First-principles data

formula & case & functional & remark & O K-edge XAS peak cross-section (1st of 4 peaks) [Mb] & peak absorption cross section at the oxygen K edge (2nd peak out of 4) [Mb] & oxygen K-edge X-ray absorption cross section at peak 3 of 4 [Mb] & O K-edge absorption cross section at the 4th of 4 peaks [Mb] \\
\hline
amorphous indium gallium zinc oxide with an atomic ratio of In:Ga:Zn = 2:1:3 & O atom (neighbours Ga at 1.85 Å (which has 4 O), In at 2.03 Å (4 O), In at 2.18 Å (5 O); 2.21 Å from the defect) at an O vacancy (charge +2; the missing O was bonded to 3 In and 1 Ga; nearest metals In at 2.2 Å, In at 2.3 Å, In at 2.5 Å, Ga at 2.6 Å and Ga at 3.1 Å), broadening of 1 eV, energy axis shifted so the ZnO peak matches experiment & LAK with a full core hole on r2SCAN geometries & not checked against measurements; a learned potential made the glass & 0.72 & 0.70 & 0.88 & 0.46 \\